First-principles data

When BaSrNi2Zn2Ge4 (C222, orthorhombic) (at 4 gigapascals) is calculated with PET-OMAD-S (machine-learned potential), the volume is 18 Å³/atom. When TiRuAl5 (P4/mmm) (-3% biaxial strain in the (001) plane) is calculated with PBEsol, the volume is 15 Å³/atom. When BaPdSe3 (P6_3/mmc, hexagonal) is calculated with N12, the volume is 25 Å³/atom. We ran r²SCAN on PbZnTe2 (C2/m) and found that its volume is 32 Å³/atom.